crystal, symmetry, functional, cell volume per atom [Å^3/atom]
cubic antiperovskite Na₃HTe, -, r2SCAN, 21.0
S1 Se1 W1, P6̄m2, optB86b-vdW, 19.3
mercury gallium oxide HgGa₂O₄, Fd3̄m, HSE06, 11.7
palladium silver germanide Pd₇Ag₄Ge₆, Im3̄m, r2SCAN, 16.2
Cl3 Na1 S3 Zr2, P31m, r²SCAN+rVV10, 24.6
intermetallic Ti₂TaRe, I4/mmm, r2SCAN, 16.1
Ba1 La1 O9 Rb1 Ti3, Pmn2₁, r2SCAN, 12.5
B1 C1 N1, Imm2, r²SCAN+rVV10, 9.3